Computed values

Crystal & Space group & System & Theory & Remark & Result \\
\hline
Cd4ZnTe5 & Imm2 & (100) surface, 6.9 Å film & GGA-PBE & - & mean distance to the nearest neighbour 2.744 Å; distance between the film's outermost nuclei 5.053 Å; shortest distance between two atoms 2.609 Å \\
orthorhombic CuCoCr & No. 44 & (100) facet, 5.0 Å film & GGA-PBEsol & doubtful & mean distance to the nearest neighbour 2.289 Å; distance between the film's outermost nuclei 4.094 Å; shortest distance between two atoms 2.186 Å \\
rhombohedral KCrS$_2$ (potassium chromium disulfide) & No. 166 & (11$\bar{2}$0) facet, 7.2 Å film & r²SCAN & - & mean distance to the nearest neighbour 2.532 Å; distance between the film's outermost nuclei 6.446 Å; shortest distance between two atoms 2.278 Å \\
Au3Ag & C2/m & (010) surface, 7.2 Å film & GGA-PBEsol & - & mean distance to the nearest neighbour 2.791 Å; distance between the film's outermost nuclei 5.644 Å; shortest distance between two atoms 2.773 Å \\
orthorhombic WTa & No. 65 & (010) facet, 11.6 Å film & GGA-PBE & - & mean distance to the nearest neighbour 2.760 Å; distance between the film's outermost nuclei 9.287 Å; shortest distance between two atoms 2.711 Å \\
trigonal ZnBeSe$_2$ & No. 156 & (11$\bar{2}$0) facet, 5.8 Å film & GGA-PBE & - & mean distance to the nearest neighbour 2.251 Å; distance between the film's outermost nuclei 4.309 Å; shortest distance between two atoms 2.161 Å \\
Ga4Se3S & Cm & sheet, 2 layers & r²SCAN+D3(BJ) & - & mean distance to the nearest neighbour 2.406 Å; height between the outermost atoms 12.80 Å; mean spacing of the layers 8.008 Å \\
rhombohedral NaBiS$_2$ (sodium bismuth sulfide) & No. 166 & (11$\bar{2}$0) facet, 16.1 Å film & GGA-PBEsol & - & mean distance to the nearest neighbour 2.692 Å; distance between the film's outermost nuclei 14.02 Å; shortest distance between two atoms 2.583 Å \\
rhombohedral ZnBe$_3$S$_2$Se$_2$ & No. 160 & (11$\bar{2}$0) facet, 9.0 Å film & GGA-PBEsol & - & mean distance to the nearest neighbour 2.133 Å; distance between the film's outermost nuclei 8.302 Å; shortest distance between two atoms 2.006 Å \\
rhombohedral ZnSnSe$_2$ & No. 160 & ultrathin sheet, 4 layers & PBE+D3(BJ) & - & mean distance to the nearest neighbour 2.562 Å; height between the outermost atoms 28.33 Å; mean spacing of the layers 7.819 Å \\
rhombohedral BiSbTe$_3$ & No. 160 & ultrathin sheet, 3 layers & PBE+D3(BJ) & - & mean distance to the nearest neighbour 3.058 Å; height between the outermost atoms 27.64 Å; mean spacing of the layers 10.09 Å \\
tetragonal AlFeMo & No. 107 & (100) facet, 5.7 Å film & GGA-PBEsol & doubtful & mean distance to the nearest neighbour 2.415 Å; distance between the film's outermost nuclei 4.384 Å; shortest distance between two atoms 2.336 Å \\